Computed values

PET-MAD corrected by r2SCAN, by classical dynamics gives SnSr₂O₄ (Cmce) (element: O, temperature: 1200, vacancies: 2) a log10 of the O tracer diffusion coefficient (or its upper bound) at 1200 K with 2% O vacancies, from MD with a DFT-corrected potential of -7.24 cm²/s, a log σ_ion (or upper bound) for O at T = 1200 K and 2% O-site vacancy concentration of -1.68 log₁₀ of S/cm and an O diffusion activation energy E_a (2% of O sites vacant, MD with a DFT-corrected MLIP) of 0.62 eV. r2SCAN meta-GGA predicts that a (100) slab of Al₃Sr (Cmcm) has a surface energy per unit area of 0.85 J/m².